Formula & Symmetry & Case & Functional & Remark & Formation energy E_f [eV] \\
\hline
PtIr3 & I4/mmm, tetragonal & neutral iridium vacancy (V_{Ir}) (site 2 of 2), Pt-rich environment, 32 atoms per supercell & PBEsol & - & 1.41 \\
Co5Ni3Si4 & Pm & neutral Ni vacancy (site 2 of 3), 24-atom cell, from the pure elements & r2SCAN+rVV10 & doubtful: it includes the strain energy of another functional's geometry & 1.28 \\